Calculated properties

compound; space group; theory; density of states within about 0.4 eV of the Fermi level [states/eV per atom]
Pd₂CuIn; #139; PBEsol; 0.267